180° domain wall on the (010) plane of Pca2_1 HfO$_2$, tetragonal mode not reversed, polar layers shifted ½ cell, strain ⊥ P: 0% along a, +1.5% along b
functional: r2SCAN+rVV10
remark: not checked against measurements
wall energy: 370.4 mJ/m²
barrier for the whole wall to move one step (with oxygen staying in its cation tetrahedron): 67.5 mJ/m²
field that removes the barrier for the whole wall to move at 0 K (with oxygen staying in its cation tetrahedron): 4.1 MV/cm
change in polarization across the wall (with oxygen staying in its cation tetrahedron): 103.8 μC/cm²
expansion across the wall: 7 pm

180° domain wall on the (010) plane of Pca2_1 ZrO$_2$, with the tetragonal pattern reversed and the polar layers in register, which is locally Pbca
functional: LDA on r2SCAN+rVV10 geometries
remark: not checked against measurements
wall energy: -26.7 mJ/m²
barrier for the whole wall to move one step (with oxygen crossing the cation plane): 198.1 mJ/m²